* B3 V1 W1 (space group Cmcm, No. 63): DFT (r2SCAN) CIE 1976 lightness 81, a* 1, colour coordinate b* 10, CIE 1976 a,b chroma 10